Simulation summary

## SrAg₂SnS₃Se (space group P1)
r2SCAN results
onset of the high-absorption region (α ≥ 10/μm): 2.392 eV
optical reflectance for 589 nm light: 26.18 %
refractive index at 589 nm: 3.086
k (589 nm): 0.170
refractive index at 193 nm: 2.044
k (193 nm): 1.766

## CsKSeF6 (space group P312)
HSE06 results
onset of the high-absorption region (α ≥ 10/μm): 5.906 eV
optical reflectance for 589 nm light: 3.737 %
refractive index at 589 nm: 1.479
k (589 nm): 0.000
refractive index at 193 nm: 1.601
k (193 nm): 1.607

## Sr₈SnPbO₁₂ (space group R3̄), ε_[112̄0] = +2%, uniaxial
mBJ results
onset of the high-absorption region (α ≥ 10/μm): 3.974 eV
optical reflectance for 589 nm light: 9.254 %
refractive index at 589 nm: 1.874
k (589 nm): 0.000
refractive index at 193 nm: 1.980
k (193 nm): 0.782

## Rb₂NaCoH₆ (space group P3̄m1), +2.4% [0001]/[11̄00] shear strain
PBEsol results
onset of the high-absorption region (α ≥ 10/μm): 3.802 eV
optical reflectance for 589 nm light: 11.01 %
refractive index at 589 nm: 1.991
k (589 nm): 0.052
refractive index at 193 nm: 1.326
k (193 nm): 0.631

## TaReTe₄ (space group Pmmn)
HSEsol results
onset of the high-absorption region (α ≥ 10/μm): 1.352 eV
optical reflectance for 589 nm light: 41.82 %
refractive index at 589 nm: 4.431
k (589 nm): 0.984
refractive index at 193 nm: 1.520
k (193 nm): 2.371

## Pb₃GeSe₄ (space group I4/mmm), constrained to the Pb₃SnSe₄ lattice
HSE06 results
onset of the high-absorption region (α ≥ 10/μm): 1.542 eV
optical reflectance for 589 nm light: 52.50 %
refractive index at 589 nm: 5.681
k (589 nm): 1.789
refractive index at 193 nm: 0.735
k (193 nm): 1.457

## InSeCl (space group Pmmn)
MS1 results
onset of the high-absorption region (α ≥ 10/μm): 2.876 eV
optical reflectance for 589 nm light: 21.22 %
refractive index at 589 nm: 2.706
k (589 nm): 0.065
refractive index at 193 nm: 2.152
k (193 nm): 1.629

## MgIn₂HfN₄ (space group P2/m)
r2SCAN results
onset of the high-absorption region (α ≥ 10/μm): 3.219 eV
optical reflectance for 589 nm light: 23.94 %
k (589 nm): 0.000
refractive index at 193 nm: 2.265

## Lu₂NbVO₈ (space group C2), at 3 GPa
HSE06 results
onset of the high-absorption region (α ≥ 10/μm): 4.545 eV
optical reflectance for 589 nm light: 15.85 %
refractive index at 589 nm: 2.323
k (589 nm): 0.000
refractive index at 193 nm: 2.819
k (193 nm): 1.062

## In2GaAlN4 (space group Amm2), -1% uniaxial strain along [100]
HSE06 results
onset of the high-absorption region (α ≥ 10/μm): 3.579 eV
optical reflectance for 589 nm light: 18.30 %
refractive index at 589 nm: 2.490
k (589 nm): 0.102
refractive index at 193 nm: 2.682
k (193 nm): 0.779

## Cu₂MnSiSSe₃ (space group Cm)
LC-ωPBE results
remark: doubtful: the result may have an error that comes from the set-up or the analysis
onset of the high-absorption region (α ≥ 10/μm): 7.545 eV

## zinc-blende SnTe
HSE06 results
onset of the high-absorption region (α ≥ 10/μm): 1.236 eV
optical reflectance for 589 nm light: 31.75 %
refractive index at 589 nm: 3.045
k (589 nm): 1.218
refractive index at 193 nm: 1.036
k (193 nm): 1.796
experimental value: SnTe (rock salt, Fm-3m): refractive index 6.5 (300 K)

## cinnabar HgTe, ε_[0001] = -3.6%, uniaxial
WC results
onset of the high-absorption region (α ≥ 10/μm): 1.645 eV
optical reflectance for 589 nm light: 53.42 %
refractive index at 589 nm: 5.123
k (589 nm): 2.551
refractive index at 193 nm: 1.102
k (193 nm): 1.608
experimental value: unstrained HgTe (F-43m): refractive index 3.7

## Sn₃CdS₄ (space group P4̄3m)
HSE06 results
onset of the high-absorption region (α ≥ 10/μm): 1.915 eV
optical reflectance for 589 nm light: 28.66 %
refractive index at 589 nm: 3.183
k (589 nm): 0.591
refractive index at 193 nm: 1.647
k (193 nm): 2.084

## wurtz-stannite Ag₂CdGeS₄
r2SCAN results
onset of the high-absorption region (α ≥ 10/μm): 2.744 eV
optical reflectance for 589 nm light: 21.79 %
refractive index at 589 nm: 2.734
refractive index at 193 nm: 2.313
k (193 nm): 1.554

## In4Ga3AlSb8 (space group P-4m2)
HSE06 results
onset of the high-absorption region (α ≥ 10/μm): 1.775 eV
optical reflectance for 589 nm light: 40.61 %
refractive index at 589 nm: 4.322
k (193 nm): 2.517